We ran DFT-HSE06 on a Nᵢ (q = 0) center in NbTi₅Si₆ (Immm) (24 atoms/cell) and found that its mean density of states in a window of roughly ±0.4 eV centred on E_F is 0.373 states/eV per atom. We ran DFT-PBEsol on a neutral C interstitial in Ba4Ag3Cu (Pmm2) (32-atom cell) and found that its mean density of states in a window of roughly ±0.4 eV centred on E_F is 0.705 states/eV per atom. When a F_O center (site 3 of 3) in Ba₂YFe₃O₈ (P4/mmm) (x_F = 6.25%) is calculated with DFT-r2SCAN (remark: not the ground state), the mean density of states in a window of roughly ±0.4 eV centred on E_F is 0.226 states/eV per atom, the DOS spin polarization near E_F is -82.45 %, the total magnetic moment per cell is 27.84 μ_B and the maximum local spin moment is 3.791 μ_B. When W substituting for Hf in HfZrV4 (F-43m) (1 in 4) is calculated with DFT-PBEsol, the mean density of states in a window of roughly ±0.4 eV centred on E_F is 1.644 states/eV per atom. When a Gaᵢ (q = 0) center in MgGa₃ (Pm3̄m) (32 atoms/cell) is calculated with vdW-DF-cx (remark: doubtful), the mean density of states in a window of roughly ±0.4 eV centred on E_F is 0.387 states/eV per atom. We ran vdW-DF2 on a V_Zn (q = 0) center in TiNi₉Zn₂ (P4/mmm) (48 atoms/cell) and found that its mean density of states in a window of roughly ±0.4 eV centred on E_F is 1.097 states/eV per atom, its DOS spin polarization near E_F is -25.08 % and its maximum local spin moment is 0.479 μ_B. We ran DFT-PBEsol on an Ag_Ni center (next to 4 Fe, 4 Ni and 4 Zn) in FeNi₄Zn₃ (P4/mmm) (x_Ag = 12.5%) and found that its mean density of states in a window of roughly ±0.4 eV centred on E_F is 0.537 states/eV per atom, its DOS spin polarization near E_F is -28.67 %, its total magnetic moment per cell is 6.436 μ_B and its maximum local spin moment is 2.675 μ_B. We ran r²SCAN+rVV10 on a V_Cu (q = 0) center (14-fold site) in YCu₆Ge₂ (P4/mmm) (36 atoms/cell) and found that its mean density of states in a window of roughly ±0.4 eV centred on E_F is 0.320 states/eV per atom. We ran TM on Fe (Fm-3m) (remark: doubtful) and found that its mean density of states in a window of roughly ±0.4 eV centred on E_F is 1.641 states/eV per atom. We ran DFT-r2SCAN on Ru₂Zn₁₁In (C2) (long dopant–dopant distance) and found that its mean density of states in a window of roughly ±0.4 eV centred on E_F is 0.357 states/eV per atom and its binding energy E_b of the defect pair (negative for attraction) is -0.025 eV. We ran rVV10 on a V_Se (q = 0) center (site 1 of 4) in TiSn₂TaSe₈ (C2/m) (24 atoms/cell) and found that its mean density of states in a window of roughly ±0.4 eV centred on E_F is 0.446 states/eV per atom. We ran TM on a Hf_Sr center in Sr₂CaInN (P4/mmm) (1 out of 12) and found that its mean density of states in a window of roughly ±0.4 eV centred on E_F is 0.724 states/eV per atom. We ran TM on a Mn_Cr center (site 2 of 3) in Cr₃WMo₂C₆ (P3m1) (x_Mn = 8.33%) and found that its mean density of states in a window of roughly ±0.4 eV centred on E_F is 0.287 states/eV per atom. We ran PBEsol+SOC on a Lu_Y center in SrYIr₄ (F4̄3m) (1 out of 4) and found that its mean density of states in a window of roughly ±0.4 eV centred on E_F is 0.820 states/eV per atom. We ran r²SCAN+SOC on a Znᵢ (q = 0) center in Ti₃Ir₂Zn₃ (P6̄2m) (24 atoms/cell) and found that its mean density of states in a window of roughly ±0.4 eV centred on E_F is 0.510 states/eV per atom. We ran DFT-r2SCAN on AgCo4MnTe2Se6 (R3m) and found that its mean density of states in a window of roughly ±0.4 eV centred on E_F is 0.322 states/eV per atom, its DOS spin polarization near E_F is 24.17 %, its maximum local spin moment is 4.084 μ_B and its ΔE_mix vs. F4̄3m AgCo₄MnSe₈ and F4̄3m AgCo₄MnTe₈ is 13.44 meV atom⁻¹. When a neutral Zr vacancy in ZrCr2Al4 (I4/mmm) (28-atom cell) is calculated with WC (remark: doubtful: the cells may differ in a second way, such as a distortion that only some of them made, so their differences needn't come from the stated change), the mean density of states in a window of roughly ±0.4 eV centred on E_F is 0.722 states/eV per atom. When Hf₄TiCN₄ (I4/m) is calculated with vdW-DF3-opt2, the mean density of states in a window of roughly ±0.4 eV centred on E_F is 0.317 states/eV per atom. We ran DFT-r2SCAN on Y₃MnAl₃SiGe (P6̄) and found that its mean density of states in a window of roughly ±0.4 eV centred on E_F is 0.449 states/eV per atom, its DOS spin polarization near E_F is -19.55 % and its maximum local spin moment is 3.092 μ_B. We ran DFT-HSE06 on an Ag_Mg center in Mg₂La₃Au₃Sn (Amm2) (1 out of 8) and found that its mean density of states in a window of roughly ±0.4 eV centred on E_F is 0.526 states/eV per atom. When an Ag_Ni (q = 0) center (next to 6 Te) in Ni₂AgTe₃ (P3̄m1) (36 atoms/cell) is calculated with r²SCAN+rVV10, the mean density of states in a window of roughly ±0.4 eV centred on E_F is 0.317 states/eV per atom. We ran optPBE-vdW on LaTa2N4 (Cmcm) and found that its mean density of states in a window of roughly ±0.4 eV centred on E_F is 0.177 states/eV per atom. We ran DFT-HSE06 on a Cu_Au (q = 0) center in AgCu₄AuSn₂ (Amm2) (32 atoms/cell) and found that its mean density of states in a window of roughly ±0.4 eV centred on E_F is 0.215 states/eV per atom. We ran HSE06+D3(BJ) on ZrNbTe₄ (C2/m) and found that its mean density of states in a window of roughly ±0.4 eV centred on E_F is 0.446 states/eV per atom. We ran HSE06+D3(BJ) on a V_S (q = 0) center (site 2 of 4) in TaW₂S₄Se₂ (Cm) (27 atoms/cell) and found that its mean density of states in a window of roughly ±0.4 eV centred on E_F is 0.212 states/eV per atom. When a neutral C interstitial in Hf6ZrC3N4 (C2/m) (42-atom cell) is calculated with optB88-vdW, the mean density of states in a window of roughly ±0.4 eV centred on E_F is 0.247 states/eV per atom. We ran r²SCAN+rVV10 on a Pd_Pt center (site 4 of 5) in Pt₅Cu₃ (P1) (1 out of 15) and found that its mean density of states in a window of roughly ±0.4 eV centred on E_F is 0.814 states/eV per atom. We ran vdW-DF3-opt2 on ordered Zr₀.₅Ti₀.₅Ag₄ (C2/m) and found that its mean density of states in a window of roughly ±0.4 eV centred on E_F is 0.507 states/eV per atom. We ran rVV10 on an Ag_Pt center in L11 PtCu (1 out of 16) and found that its mean density of states in a window of roughly ±0.4 eV centred on E_F is 0.543 states/eV per atom. When a V_Pd (q = 0) center (site 2 of 2) in Sc₅RuPd₄ (P4/mmm) (40 atoms/cell) is calculated with OFR2, the mean density of states in a window of roughly ±0.4 eV centred on E_F is 0.607 states/eV per atom. When a V_Ga (q = 0) center (3-fold site) in Zr₂Cu₂Ga₃ (P2₁/m) (28 atoms/cell) is calculated with DFT-r2SCAN, the mean density of states in a window of roughly ±0.4 eV centred on E_F is 0.457 states/eV per atom. When Mn substituting for Sc in Sc2Ru3Ni (R-3m) (1 in 8) is calculated with r²SCAN+rVV10, the mean density of states in a window of roughly ±0.4 eV centred on E_F is 0.766 states/eV per atom, the DOS spin polarization near E_F is 2.30 %, the total magnetic moment per cell is 4.834 μ_B and the maximum local spin moment is 4.239 μ_B.